First-principles data

| compound | space group | system | theory | remark | highest Γ-point phonon frequency [cm^-1] |
|---|---|---|---|---|---|
| Ag2SiS3 | Cc | at 2 GPa | DFT-PBEsol | without LO-TO splitting | 576 |